DFT results

NbB₂ [P-3m1, no. 164], Si_Nb, 1 in 18 by HSE -> substitution energy E_sub 5.22 eV